Computed values

Formula & Space group & System & Theory & Remark & Formation energy [eV] \\
\hline
BN (boron nitride) & - & neutral N vacancy defect (VN) in a sheet, 32-atom supercell, N-rich conditions & MS2 & doubtful: it includes the strain energy of another functional's geometry & 8.2 \\
HfZr3O8 & Pmm2 & neutral Hf-on-Zr antisite (site 1 of 2), 24-atom cell, from the pure elements & PBEsol & doubtful & -0.3 \\
CoNi3Si8 & Cmmm & neutral Si vacancy (next to 2 Co, 2 Ni and 6 Si), 24-atom cell, from the pure elements & WC & doubtful: it includes the strain energy of another functional's geometry & 1.9 \\
LaCo$_2$C$_2$ & No. 139 & neutral C vacancy defect (VC), relative to the pure elements, supercell of 25 atoms & r2SCAN & doubtful: it includes the strain energy of another functional's geometry & 0.8 \\
Cu2GaAlO4 & C2/m & neutral Cu vacancy, under +2.4% of biaxial strain in the (10-10) plane, 32-atom cell, from the pure elements & PBEsol & - & 1.2 \\
GaP (gallium monophosphide) & No. 166 & neutral antisite P on the Ga sublattice (PGa), +0.75% biaxial (0001) strain, 28-atom supercell, P-rich conditions & PET-OMat-S (machine-learned potential) & - & 1.1 \\
BiSbSeTe$_2$ & - & neutral Te vacancy defect (VTe) (site 3 of 4) in a sheet, relative to the pure elements, supercell of 20 atoms & SevenNet-l3i5 (machine-learned potential) & - & 1.1 \\
Cu6AlSn & Pmm2 & neutral Cu vacancy (site 1 of 4), 32-atom cell, from the pure elements & PBE & doubtful: it includes the strain energy of another functional's geometry & 0.7 \\
In$_4$AlP$_5$ & No. 8 & neutral P vacancy defect (VP) (site 3 of 5), relative to the pure elements, supercell of 30 atoms & SevenNet-l3i5 (machine-learned potential) & - & 2.0 \\
CuCr$_2$S$_4$ (copper thiochromite) & No. 141 & neutral Cu vacancy defect (VCu), relative to the pure elements, supercell of 28 atoms & PBEsol & - & 1.2 \\
cubic cadmium difluoride & - & neutral native F interstitial (F$_\text{i}$), 24-atom supercell, F-rich conditions & PBE & - & 1.3 \\
Ge$_2$SiC$_3$ & No. 8 & neutral antisite Si on the C sublattice (SiC) (site 3 of 3), relative to the pure elements, supercell of 36 atoms & LDA & doubtful: it includes the strain energy of another functional's geometry & 0.3 \\